DFT results

crystal & space group & case & functional & remark & result & experiment \\
\hline
Ti2PtAl3 & P3m1 & - & EAM (force field) & doubtful: it relaxed to a cell whose proportions differ from the given one's by over 8% & cell volume per atom 16.5 A^3/atom & - \\
NiCu₂Pt & P4/mmm & - & r2SCAN+rVV10 & - & cell volume per atom 12.1 A^3/atom & - \\
Ti4N & Pm-3m & - & PBEsol+SOC & - & density of states within about 0.2 eV of the Fermi energy 0.982 states/eV per atom & - \\
Nb₃TiMo₄ & P4/mmm & - & HSEsol & - & cell volume per atom 15.9 A^3/atom & - \\
NaDyS₂ & R3̄m & +1% biaxial strain parallel to (112̄0) & r2SCAN+SOC & - & net magnetization 1.24 μ_B/atom & - \\
TaPt₂Ag & I4/mmm & - & AM05 & - & density of states within about 0.2 eV of the Fermi energy 0.481 states/eV per atom; mean magnitude of the group velocity on the Fermi surface 3.046 10⁵ m/s & - \\
TiNb₂CN₂ & I4mm & - & DFT (PBEsol) & without LO-TO splitting & ω_max(Γ) 642 cm^-1 & - \\
AlGa3N3As & Cm & - & hybrid DFT (HSE06) & - & cell volume per atom 13.6 A^3/atom & - \\
In₄AsSb₃ & P4̄m2 & - & SCAN0 & - & calculated direct band gap 0.822 eV & - \\
ferroelectric lithium metatantalate & R3c & - & DFT (r2SCAN) & - & calculated electronic band gap 4.36 eV & band gap = 4.7 eV \\
iron dioxide (FeO₂) & P4₂nm & under uniaxial strain of +0.8% in the [100] direction & DFT (r2SCAN) & - & net magnetization 0.00 μ_B/atom & - \\
vanadium disilicide (VSi₂) & Cmcm & - & hybrid DFT (HSE06) & - & calculated electronic band gap 0.00 eV & VSi2 (P6222): band gap = 0 eV (a metal, no gap) \\
Ti₃Nb₃Al₂C₄ & P3̄m1 & - & r2SCAN+SOC & - & cell volume per atom 13.1 A^3/atom & - \\
CaY₂P & R3̄m & - & DFT (PBEsol) & - & elastic tensor component C13 19.02 GPa; elastic tensor component C33 71.35 GPa; elastic tensor component C44 11.11 GPa; orientationally averaged unscreened plasma frequency 2.394 eV; bare in-plane plasma frequency ωp,ab 2.615 eV; unscreened plasma frequency along c 1.874 eV & - \\
Sc₂Se & I4/mmm & - & DFT-LDA & - & cell volume per atom 18.1 A^3/atom & - \\
Mn₃Pt & Pm3̄m & - & WC & - & net magnetization 0.43 μ_B/atom & - \\
In₃GaAs₃Sb & Pmm2 & - & BEEF-vdW & - & lowest zone-center optical phonon frequency (negative if imaginary) 36.04 cm^-1 & - \\
D022 TaPd₃ & - & - & DFT (r2SCAN) & - & density of states within about 0.2 eV of the Fermi energy 0.339 states/eV per atom; mean magnitude of the group velocity on the Fermi surface 5.589 10⁵ m/s; orientationally averaged unscreened plasma frequency 4.547 eV; bare in-plane plasma frequency ωp,ab 4.783 eV; unscreened plasma frequency along c 4.033 eV; product of resistivity and electron mean free path, averaged over directions 15.02 10⁻¹⁶ Ω m² & - \\
TlMgRhI₆ & P312 & - & revPBE0 & without LO-TO splitting & ω_max(Γ) 214 cm^-1 & - \\
TaNi & P4/nmm & - & MS-PBEl & - & calculated electronic band gap 0.00 eV & - \\
Hf₂Sb & Fmmm & - & DFT (r2SCAN) & - & cell volume per atom 21.9 A^3/atom & - \\
MoRu₅Al₄ & P4/mmm & - & DFT (r2SCAN) & - & calculated electronic band gap 0.00 eV & - \\
MgHf2C & R3m & - & WC & - & calculated electronic band gap 0.00 eV & - \\
thionyl difluoride (SOF₂) & P1 & - & DFT-LDA & - & calculated direct band gap 4.593 eV & - \\
YMoSn & P4/nmm & - & PBEsol+DMFT & - & largest long-lived d-shell local moment in the paramagnetic state 0.128 μ_B; largest instantaneous d-shell moment m_inst 1.793 μ_B; m*/m_band 1.066 & - \\
LaRhGe & P4/nmm & - & DFT (PBEsol) & without LO-TO splitting & ω_max(Γ) 223 cm^-1 & - \\
RuCo2GeSi2 & P4mm & - & PET-OMat-S (machine-learned potential) & - & elastic tensor component C44 46.33 GPa; VRH Poisson's ratio 0.379; longitudinal sound velocity vl (polycrystalline) 5.456 km s⁻¹; shear sound speed (polycrystalline) 2.410 km s⁻¹; elastic-constant Debye temperature TD 353.3 K & - \\
BaCaSeS & P1 & - & SevenNet-l3i5 (machine-learned potential) & - & cell volume per atom 30.0 A^3/atom & - \\
RbK₂Br₃ & P3̄m1 & - & DFT (PBEsol) & without LO-TO splitting & ω_max(Γ) 144 cm^-1 & - \\
In₂AlNP₂ & I4̄m2 & - & SCAN+rVV10 & - & ΔHf -0.29 eV atom⁻¹ & - \\
Sr₃AsIBr₂ & P4/mmm & - & DFT (r2SCAN) & - & cell volume per atom 36.7 A^3/atom & - \\
Ag₂HgGeSe₄ & I4̄2m & - & hybrid DFT (HSE06) & - & calculated direct band gap 1.233 eV & - \\